Calculated properties

r2SCAN+rVV10 with PBEsol's Born charges and ε∞ gives TiO2 in the rutile structure with Nd on 1 of the Ti sites and H on 1 of the interstitial sites in 16 formula units (lowest-energy arrangement identified, unstressed, P1, a ≤ b in the ideal rutile setting, single-domain constant-strain response at 0 K) (remark: this method missed its lab check; the rutile cell is partly reconstructed; the rutile cell can't hold a distortion that may lower it; the cell is polar, so this may be a frozen ferroelectric's response; undoped rutile TiO2 comes out much too soft) a lowest principal static permittivity of 101, a middle principal static permittivity of 153 and a highest principal static permittivity of 200.
r2SCAN+rVV10 predicts that Pt(MeCp)Me3 adsorbed on hydroxylated bixbyite In2O3(111), with 3.4 bridging OH per nm² (coverage 0.56 per nm², intact) (remark: not checked against measurements) has an adsorption energy (negative if bound) of -1.01 eV.
r²SCAN predicts that Pd substituting for Ti in amorphous TiSi (mean value over the sites sampled) (remark: a learned potential made the glass) has a Bader charge of Pd of -0.82 e, a Bader volume of Pd of 18.8 Å³, a magnetic moment of Pd of 0 μB and a distance from Pd to its nearest atom of 2.44 Å.
a collision-limit estimate on PBE0-D3(BJ) predicts that the gas-phase reaction Hf(OMe)4 → Hf(OMe)3 + OMe (remark: not checked against measurements) has a log10 of an upper bound on the high-pressure rate constant in s⁻¹ (200 °C) of -31.0, a log10 of an upper bound on the high-pressure rate constant in s⁻¹ (300 °C) of -22.0 and a log10 of an upper bound on the high-pressure rate constant in s⁻¹ (400 °C) of -15.7.
r2SCAN ΔSCF on HSE06 geometries predicts that a Si atom (bonded to 3 Si at 2.36 to 2.49 Å; 2.1 Å from the defect's centre; 8.6 Å into the Si from the interface) at a Si vacancy (charge 0; 7.6 Å into the Si from the interface) in a stack of 1.5% biaxially tensile-strained SiO2/Si(001) stack (remark: atoms' shifts narrowly missed their lab check; one small model of the interface; the frozen core made Si's shifts 12% too large in test molecules) has a core-level Si 2p binding-energy shift (relative to the same atom without the defect) of -0.06 eV.
HSE06 on r2SCAN geometries gives a Ga atom (bonded to 5 O; 2.55 Å from the defect) at interstitial H (charge -1; as a hydroxyl; nearest metals Ga at 2.3 Å, Ga at 2.5 Å, Ga at 2.5 Å, Ga at 2.6 Å and Ga at 2.7 Å) in amorphous In-Ga-Zn-O (In:Ga:Zn = 1:4:1) (remark: such values missed their lab check; a learned potential made the glass; it may ionize in a larger cell; metals trap two of the electrons, and in HSE06 such forms are almost never as stable as charge +1) a quadrupole coupling C_Q of ⁷¹Ga of -11.2 MHz.
HSE predicts that Ag on Zr's site in monoclinic ZrO2 (P21/c) (charge -2, spin 1/2, about C1 symmetry, nucleus: O with 2 Zr at 1.97 to 2.09 Å and 1 Ag at 2.08 Å, 2.08 Å from the atom with the most spin) has a net p spin on the atom (in its PAW sphere) of 0.091 electrons.
r2SCAN+rVV10//rev-vdW-DF2 predicts that the reaction HI* → H* + I* on Ir(111) precovered with 1.9 hfac per nm² (1.61 nm² cell, hfac: hexafluoroacetylacetonate) (remark: not checked against measurements) has a reaction energy (each species adsorbed separately) of -1.81 eV.
r2SCAN on HSE06 geometries gives Fe on Ga's site next to Mg on Ga's site in wurtzite GaN (P63mc) (charge -1, spin 5/2, about Cs symmetry, nucleus: N with 3 Ga at 1.94 Å and 1 Fe at 1.98 Å, 1.98 Å from the atom with the most spin, mean of 2 alike) a quadrupole coupling eQVzz/h of ¹⁴N of -0.84 MHz and a net spin on the atom (in its Voronoi cell) of 0.175 electrons.
LDA gives a Ruddlesden-Popper Sr5Ti4O13 supercell (2 f.u.) in which Sn replaces 2 of the Ti atoms (lowest arrangement found, stress-free, space group Cc, the ideal Ruddlesden-Popper cell's axes a ≤ b, single domain at 0 K and fixed strain) (remark: the same calculation in r2SCAN+rVV10 missed its lab check; functionals disagree over twofold along one direction; functionals disagree on whether it's polar; the cell is polar, so this may be a frozen ferroelectric's response) a lowest principal static permittivity of 26.1, a middle principal static permittivity of 148 and a highest principal static permittivity of 150.
r2SCAN + Landauer transport gives W at the symmetric Σ9 (221)[1-10] tilt GB in Rh (fcc) (taking the place of rhodium atoms, 1.15 solute atoms per square nanometre) (remark: this method missed its lab check on pure metals' clean boundaries; may not be converged) a specific resistance added to the clean boundary's of 0.047 fΩ m², a specific resistance of 0.451 fΩ m², a mean electron reflection probability of 50.4 % and a Landauer conductance per area of 1.118 ×10¹⁵ S/m².
r2SCAN molecular dynamics predicts that one impact of a neutral 35 eV Ar atom on pristine amorphous InGaZnO4 surface (incident along the normal, aimed at a point 0.1 Å from the middle of the widest gap between the top atoms, trajectory axis 1.13 Å from O sitting 1.8 Å below the top and 1.83 Å from Zn sitting 2.4 Å below the top, slab temperature 0 K, depth below the host's uppermost atom (above it counts as negative)) (remark: one trajectory, not a mean; a learned potential made the glass) has a distance from the projectile to its nearest atom (at 1 fs) of 3.31 Å, a distance from the projectile to its nearest atom (at 6 fs) of 2.71 Å, a distance from the projectile to its nearest atom (at 11 fs) of 2.15 Å, a distance from the projectile to its nearest atom (at 16.3 fs) of 1.74 Å, a distance from the projectile to its nearest atom (at 22.1 fs) of 1.77 Å and a distance from the projectile to its nearest atom (at 28.5 fs) of 1.76 Å.
CCSD(T)//ωB97X-D3(BJ) predicts that the gas-phase dissociative ionization e⁻ + Ga(SMe)3 → Ga(SMe)2 + SMe⁺ (rearranged) + 2 e⁻ (remark: not checked against measurements) has a thermochemical threshold energy at 0 K of 11.29 eV.
HISS gives V_O defect in the interface region of a-Y2O3 on a-SiO2 (d = 1.7 Å into a-Y2O3 from interface 1, 4 Y nearest neighbors, EF − EV(a-Y2O3) = 0, O2-molecule chemical potential) (remark: one site in one model; not converged with the cell's size; a lower structure may be missing; not checked against measurements) a formation energy (charge +2) of -2.76 eV.
rev-vdW-DF2 predicts that SiF3CH3* → CH3* + SiF3* on the Si-terminated HfSi(210) surface (b < c < a) has a C-Si distance in the transition state (breaking bond) of 2.23 Å, a magnitude of the transition state's imaginary frequency (rigid slab) of 146 cm-1, a net Bader charge on the adsorbate in the transition state of -0.99 e and a zero-point correction to the forward barrier of -0.07 eV.
r²SCAN predicts that an O atom (bonded to 3 Ga; 3.00 Å from the defect) at an O vacancy (charge 0; the missing O was bonded to 3 Ga; nearest metals Ga at 1.4 Å, Ga at 1.7 Å, Ga at 2.3 Å, Ga at 3.3 Å and Ga at 3.4 Å) in amorphous Ga2O3 (remark: not checked against measurements; a learned potential made the glass; includes a lasting rearrangement of the glass; with the core hole its sign may differ) has an initial-state O 1s binding-energy shift (relative to its element's mean in the defect-free film) of -0.33 eV and an initial-state O 1s binding-energy shift (relative to the same atom without the defect) of -0.70 eV.
rev-vdW-DF2 predicts that an ordered monolayer of the alcohol C8H18O (R-OH → RO* + H*, R = octyl, H* on a surface anion) on clean rutile SnO2(110) slab (remark: not checked against measurements; sensitive to the slab's thickness; a small difference, which magnifies errors) has a reaction energy per added molecule (on going from 2.33 to 3.11 per nm², negative if favourable) of -1.9 eV.
r²SCAN gives an O atom (bonded to 1 In and 3 Zn; 2.11 Å from the defect) at interstitial H (charge +1; as a hydroxyl; nearest metals Zn at 2.5 Å, Zn at 2.5 Å, Zn at 2.5 Å, Zn at 2.6 Å and Zn at 2.8 Å) in amorphous In-Ga-Zn-O (In:Ga:Zn = 5:1:6) (remark: not checked against measurements; a learned potential made the glass; includes a lasting rearrangement of the glass; without the cell's charged background, about 0.2 eV higher per unit of positive charge; with the core hole its sign may differ) an initial-state O 1s binding-energy shift (relative to its element's mean in the defect-free film) of 0.20 eV and an initial-state O 1s binding-energy shift (relative to the same atom without the defect) of -0.02 eV.
GGA-PBEsol predicts that the band of the C-C stretch of CH3 bonded to C (mixed with the N-C stretch of CH2 bonded to C and N; rock of CH3 bonded to C; the lower in wavenumber of 2 such; one mode per cell) at the reacting site before the step O-H* + O-Hf(NEtMe)3* → (O)2Hf(NEtMe)2* + HNEtMe (earlier: Hf(NEtMe)4 binds at O-H and loses NEtMe as HNEtMe) on a-SiO2 (4.1 OH/nm²) (1.5 nm² surface cell) (remark: not checked against measurements; one small patch, and a learned potential made the glass; rough, from few k-points) has an infrared intensity (per cell, summed over both in-plane directions) of 16 km/mol.
transition-state theory on r2SCAN+rVV10 with PBEsol's prefactor gives one Mg adatom at the A step of Pt(111), the step with a square microfacet (remark: this method missed its lab check on barriers; the slab's magnetism may be an artefact) a rate per path of hopping on the terrace (25 °C) of 1.9e+10 s⁻¹ and a rate per path of hopping on the terrace (100 °C) of 5.4e+10 s⁻¹.
PBE0-D3(BJ)/SMD//B3LYP-D4 predicts that the wet-etch step in which aqueous HF2⁻ and NH4⁺ together break the Ge-O bond of the GeO2 model Ge(OH)3-OGe(OH)3 (3 additional explicit water molecules, 1 M preassociated etchant, associative pathway) (remark: this method missed its lab check) has a Gibbs energy barrier at 25 °C (largest rise from the reactants or any minimum reached first) of 25.4 kJ/mol and a log10 of the Eyring rate per bond in s⁻¹ (25 °C, 1 mol/L of preassociated etchant) of 8.3.
RPBE//rev-vdW-DF2 gives the reaction Al(CH3CH(CH2)CH3)2(CH2CHCH2)* → Al(CH3CH(CH2)CH3)2* + CH2CHCH2* on Al-terminated Ni2Al3(10-11) (remark: the top lies below the separated reactants or products) an activation barrier from the adsorbed reactant of -0.01 eV and an energy of the transition state relative to the gas-phase reactant of -0.81 eV.
DD-r2SCAN gives Sn on Hf's site in HfSiO4 (I41/amd) (net spin 1 μB at charge +1 and 0 μB at charge 0) a mass-weighted displacement ΔQ between the charge states (+1/0) of 3.54 amu^½ Å and a largest displacement of an atom between the charge states (+1/0) of 0.35 Å.
transition-state theory with Eckart tunneling on PBE0-D3(BJ)//ωB97X-D3(BJ) predicts that the gas-phase oxidative addition Rh(C2H4)2(acac) + CH3OH → RhH(C2H4)2(CH3O)(acac) (acac: acetylacetonate) (remark: the same calculation in ωB97M-V missed its lab check on rates; may be far slower at low pressure) has a log10 of the rate constant in cm³ molecule⁻¹ s⁻¹ (100 °C, high-pressure limit) of -36.8, a log10 of the rate constant in cm³ molecule⁻¹ s⁻¹ (200 °C, high-pressure limit) of -32.1, a log10 of the rate constant in cm³ molecule⁻¹ s⁻¹ (300 °C, high-pressure limit) of -29.0 and a log10 of the rate constant in cm³ molecule⁻¹ s⁻¹ (400 °C, high-pressure limit) of -26.8.